Simulation summary

Neutral hydrogen at an interstitial site (H_{i}) in orthorhombic In5Al2PAs6 (space group Imm2) (relative to the pure elements, supercell of 28 atoms) was studied in r²SCAN, where its E_form equals 2.0 eV.